DFT results

- monoclinic Ni5Ir3Ge2Si6 (Pm, #6), -2% biaxial strain in the (001) plane: PBE distance from Ni to its farthest first-shell neighbor 3.027 Å, strain component in the direction normal to (001) 2.226 %
- orthorhombic NiCoRuSi6 (Imm2, #44): PBEsol distance from Ni to its farthest first-shell neighbor 2.349 Å
- orthorhombic NiNa2O2 (Immm, #71), +1% uniaxial strain along [100]: PBEsol distance from Ni to its farthest first-shell neighbor 1.880 Å, average transverse strain -0.183 %
- orthorhombic Ni2MgP (Pnma, #62), +1% uniaxial strain along [001]: PBEsol distance from Ni to its farthest first-shell neighbor 2.840 Å, average transverse strain -0.295 %
- orthorhombic VNiAs2 (Pmn21, #31): PBEsol distance from Ni to its farthest first-shell neighbor 2.927 Å
- orthorhombic Ni8FeMn7 (Fmmm, #69), -1% uniaxial strain along [100]: PBE distance from Ni to its farthest first-shell neighbor 3.117 Å, average transverse strain 0.410 %
- monoclinic Ni2Co2Fe3 (Cm, #8), +1.5% biaxial strain in the (010) plane: PBEsol distance from Ni to its farthest first-shell neighbor 2.817 Å, strain component in the direction normal to (010) -1.099 %
- orthorhombic NiHfSi2 (Pmn21, #31), +1.5% uniaxial strain along [100]: PBE distance from Ni to its farthest first-shell neighbor 2.593 Å, average transverse strain -0.557 %
- orthorhombic NiPt3Si4 (Cmc21, #36), -1% biaxial strain in the (001) plane: PBEsol distance from Ni to its farthest first-shell neighbor 2.851 Å, strain component in the direction normal to (001) 0.946 %
- orthorhombic Ni2CoFe (Pmm2, #25), -1.2% biaxial strain in the (100) plane: PBEsol distance from Ni to its farthest first-shell neighbor 2.481 Å, strain component in the direction normal to (100) 1.430 %
- Sr3Ni2O5 (Immm), -2.4% biaxial strain in the (100) plane: PBE distance from Ni to its farthest first-shell neighbor 1.916 Å, strain component in the direction normal to (100) 1.754 %
- MnP-type NiGe, -1% biaxial strain in the (010) plane: PBE distance from Ni to its farthest first-shell neighbor 2.818 Å, strain component in the direction normal to (010) 1.281 %
- monoclinic PtNi (P2, #3), +1.6% uniaxial strain along [001]: PBE distance from Ni to its farthest first-shell neighbor 2.754 Å, average transverse strain -0.474 %
- orthorhombic ordered NiGe0.5Si0.5 (Pmn21, #31), +2% biaxial strain in the (010) plane: PBEsol distance from Ni to its farthest first-shell neighbor 2.787 Å, strain component in the direction normal to (010) -1.718 %
- orthorhombic NiPtMnFe (Pmmm, #47), +3% biaxial strain in the (001) plane: PBEsol distance from Ni to its farthest first-shell neighbor 2.659 Å, strain component in the direction normal to (001) -3.067 %
- Ni3Sn2Sb2 (Cm), -1.6% biaxial strain in the (001) plane: PBEsol distance from Ni to its farthest first-shell neighbor 2.818 Å, strain component in the direction normal to (001) 1.633 %
- monoclinic NiRuGe2 (P21/m, #11), -2.4% biaxial strain in the (001) plane: PBEsol distance from Ni to its farthest first-shell neighbor 2.572 Å, strain component in the direction normal to (001) 2.729 %
- orthorhombic Ni8PtFe3 (Pmmm, #47), +3% biaxial strain in the (100) plane: PBEsol distance from Ni to its farthest first-shell neighbor 2.647 Å, strain component in the direction normal to (100) -3.620 %
- orthorhombic Al2Ni (Immm, #71), -0.8% biaxial strain in the (001) plane: PBE distance from Ni to its farthest first-shell neighbor 2.762 Å, strain component in the direction normal to (001) 0.869 %
- PtPdNi2Si4 (Pm), -1.6% biaxial strain in the (001) plane: PBEsol distance from Ni to its farthest first-shell neighbor 2.808 Å, strain component in the direction normal to (001) 1.621 %
- monoclinic NiCoSi2 (P21, #4), -1.2% uniaxial strain along [100]: PBEsol distance from Ni to its farthest first-shell neighbor 2.741 Å, average transverse strain 0.393 %
- orthorhombic NiSi (Pmmn, #59), +1.5% biaxial strain in the (001) plane: PBE distance from Ni to its farthest first-shell neighbor 2.701 Å, strain component in the direction normal to (001) -0.810 %
- orthorhombic NiPtSi2 (Pmn21, #31), -1.6% biaxial strain in the (100) plane: PBE distance from Ni to its farthest first-shell neighbor 2.819 Å, strain component in the direction normal to (100) 1.797 %
- orthorhombic Ni3Co3Fe2 (Pmmm, #47): PBE distance from Ni to its farthest first-shell neighbor 2.521 Å